DFT results

compound, symmetry, system, functional, remark, surface energy per unit area [J m-2]
hexagonal YPd2Si, "P63/mmc, no. 194", "(11-20) facet, slab thickness = 10.6 Å", r2SCAN, -, 1.46
Sn2HgBi2, P-1, "(100) surface, 8.8 Å film", PBEsol, -, 0.41
hexagonal Pd6Ge2Sb, "P-62m, no. 189", "(10-10) facet, slab thickness = 18.5 Å", HSE06, doubtful: it includes the strain energy of another functional's geometry, 1.28
tetragonal V4Fe5Al, "P4/mmm, no. 123", "(110) facet, slab thickness = 4.0 Å", r2SCAN+rVV10, doubtful: it includes the strain energy of another functional's geometry, 2.44